PBE gives ordered Ga₀.₇₅Al₀.₂₅As (space group Amm2, No. 38) (external pressure of 6 GPa) an atomic volume of 22.1 Å^3/atom.
optB88-vdW predicts that InAl₅N₅Sb (space group P3m1, No. 156) has an E_f of -1.14 eV/atom.
PBE predicts that a 2D sheet of Sb₂SeTe₂ (in-plane strain: +1%, biaxial) has an electron affinity χ of 4.55 eV.
PBE predicts that NiRu (space group P4/mmm, No. 123) has an atomic volume of 12.4 Å^3/atom.
PBEsol gives Ga₂Al₂B₃As₇ (space group I4̄m2, No. 119) (uniaxial [100] strain of +2.4%) an electron effective mass of 0.31 m0.
PBEsol predicts that GaAl₃N₂As₂ (space group R3m, No. 160) has an atomic volume of 15.9 Å^3/atom.
HSE06 gives Ge₄SSe₂Te (space group Pm, No. 6) a calculated smallest valence-to-conduction band gap at the same k-point of 1.145 eV.
MACE-MPA-0 (machine-learned potential) predicts that Mg₂Sn₂GeO₈ (space group C2/m, No. 12) has a bulk modulus B of 93 GPa.
LAK predicts that Ni₄Ag₃In₃ (space group P2/m, No. 10) ((100) biaxial strain, ε = +2.25%) has a density of states within about 0.2 eV of the Fermi energy of 0.603 states/eV per atom.
PBE predicts that ordered Al₀.₇₅Ga₀.₂₅As (space group P4̄3m, No. 215) ((111) biaxial strain, ε = +1.5%) has an atomic volume of 24.2 Å^3/atom.
GFN1-xTB (tight binding) gives SnSi₅Ge₆ (space group Pmm2, No. 25) (uniaxial [100] strain of -1%) a strain energy of 0.719 meV per atom and a uniaxial stress σ (positive in tension) of -0.985 GPa.
As measured, GaN (zincblende, F-43m) at ambient pressure has a band gap of 3.3 eV (0 K). PBE+D3(BJ) predicts that zinc blende GaN (external pressure of 4 GPa) has a calculated smallest valence-to-conduction band gap at the same k-point of 1.677 eV.